formula, symmetry, case, method, result
Na15Pb4, I-43d, -, DFT (r2SCAN), E_form -0.21 eV atom⁻¹
orthorhombic Y₂Sc₃Pd₄Si₆, Immm, (123) slab, DFT (r2SCAN), electron work function 3.96 eV
Be4Te3Se, P-4m2, -, r2SCAN+rVV10, elongation of the Wulff shape 1; flatness of the Wulff polyhedron 1.02; largest {hkl} Wulff area fraction 68 %; average surface energy γ_avg of the Wulff particle 0.57 J m⁻²; energy of formation for a particle 5 nanometres in size -0.454 eV atom⁻¹; sphericity of the equilibrium crystal shape 0.90
tetragonal Ti₄MoN₄, I4/m, -, DFT (r2SCAN), bulk modulus B 274 GPa